Calculated properties

Calculations on Mg₄Te₃Se (No. 115) with G0W0 from r2SCAN, before the exciton yield a theoretical G₀W₀ quasiparticle gap (excitonic effects neglected) of 3.94 eV.
With G0W0 from r2SCAN, before the exciton, we obtain for ilmenite-type TiSnO₃ (No. 148) a theoretical G₀W₀ quasiparticle gap (excitonic effects neglected) of 2.51 eV.
With G0W0 from r2SCAN, before the exciton, we obtain for Sc3RhS6 (R3) a theoretical G₀W₀ quasiparticle gap (excitonic effects neglected) of 1.86 eV.
With G0W0 from r2SCAN, before the exciton, we obtain for rock-salt SrO (Fm-3m) a theoretical G₀W₀ quasiparticle gap (excitonic effects neglected) of 5.62 eV.
Calculations on Mg₅PtV₁₂O₃₆ (No. 2) with G0W0 from r2SCAN, before the exciton yield a theoretical G₀W₀ quasiparticle gap (excitonic effects neglected) of 2.14 eV.
With G0W0 from r2SCAN, before the exciton, we obtain for Ca3Cd2O5 (Immm) a theoretical G₀W₀ quasiparticle gap (excitonic effects neglected) of 3.15 eV.
With G0W0 from r2SCAN, before the exciton, we obtain for Ca₂Ti₃O₈ (No. 12) a theoretical G₀W₀ quasiparticle gap (excitonic effects neglected) of 4.89 eV.
With G0W0 from r2SCAN, before the exciton, we obtain for Ca3SiO5 (P63mc) a theoretical G₀W₀ quasiparticle gap (excitonic effects neglected) of 5.27 eV.
With G0W0 from r2SCAN, before the exciton, we obtain for TlTc₂O₈ (No. 2) a theoretical G₀W₀ quasiparticle gap (excitonic effects neglected) of 3.83 eV.
Calculations on cubic perovskite SrSiO₃ with G0W0 from r2SCAN, before the exciton yield a theoretical G₀W₀ quasiparticle gap (excitonic effects neglected) of 5.88 eV.
Calculations on MgZn₄S₅ (No. 31) with G0W0 from r2SCAN, before the exciton yield a theoretical G₀W₀ quasiparticle gap (excitonic effects neglected) of 3.80 eV.
With G0W0 from r2SCAN, before the exciton, we obtain for TaVO5 (Pnma) a theoretical G₀W₀ quasiparticle gap (excitonic effects neglected) of 4.01 eV.
Calculations on tetragonal scheelite BiVO₄ (No. 88) with G0W0 from r2SCAN, before the exciton yield a theoretical G₀W₀ quasiparticle gap (excitonic effects neglected) of 3.50 eV.
Calculations on 2H-SiC (P63mc) with G0W0 from r2SCAN, before the exciton yield a theoretical G₀W₀ quasiparticle gap (excitonic effects neglected) of 3.52 eV.
With G0W0 from r2SCAN, before the exciton, we obtain for Ba₂Sr₄Hf₃O₁₀S₂ (No. 64) a theoretical G₀W₀ quasiparticle gap (excitonic effects neglected) of 4.94 eV.
With G0W0 from r2SCAN, before the exciton, we obtain for Al2CS (Pna21) a theoretical G₀W₀ quasiparticle gap (excitonic effects neglected) of 4.13 eV.